Computed values

Task: estimate the DFT-HSE06 result for Ti_In-H complex near the a-HfO2/a-In3GaZn2O8 interface (3.1 Å into the amorphous In3GaZn2O8 from interface 1) (remark: one site in one model; not checked against measurements).
Answer: binding energy (positive if bound) relative to interstitial H 6.3 Å into the amorphous In3GaZn2O8 (Fermi level at the VBM of amorphous In3GaZn2O8) -0.28 eV, binding energy (positive if bound) relative to interstitial H 6.3 Å into the amorphous In3GaZn2O8 (Fermi level at mid-gap of amorphous In3GaZn2O8) -0.28 eV and binding energy (positive if bound) relative to interstitial H 6.3 Å into the amorphous In3GaZn2O8 (Fermi level at the CBM of amorphous In3GaZn2O8) -0.28 eV